{"formula": "carbon bisulfide (CS₂)", "sg": "Pbcn", "xc": "evGW@r²SCAN", "calculated band gap [eV]": 6.80}
{"formula": "ordered Nb₃As₀.₇₅P₀.₂₅", "sg": "Fm-3", "xc": "r²SCAN", "formation energy from the elements [eV per atom]": -0.45}
{"formula": "Pd₃Cd", "sg": "Pm-3m", "xc": "PET-OMAD-S (machine-learned potential)", "volume per atom [Å³/atom]": 15.5}
{"formula": "monoclinic aluminum orthoniobate", "case": "+1.6% axial strain along [010] at fixed cross-section", "xc": "AM05", "remark": "doubtful", "conduction-band effective mass [mₑ]": 1.26}
{"formula": "Ce₂HfO₆", "sg": "P-3m1", "xc": "PBEsol", "remark": "doubtful: the result may have an error that comes from the set-up or the analysis", "conduction-band effective mass [mₑ]": 4.84}
{"formula": "TaMo₃Rh₂Co₂", "sg": "Fmm2", "xc": "optB88-vdW", "remark": "doubtful: it includes the strain energy of another functional's geometry", "formation energy from the elements [eV per atom]": -0.14}
{"formula": "Rb₂Li₄UO₆", "sg": "P-3m1", "xc": "HSE06", "calculated smallest direct gap [eV]": 4.262, "harmonic average of the effective mass of holes over crystal directions [mₑ]": 1.814}
{"formula": "Y₂Ir₄InGe₃", "sg": "P-4m2", "xc": "mBEEF", "density of states N(E) averaged over approximately E_F ± 0.2 eV [states/eV per atom]": 0.538}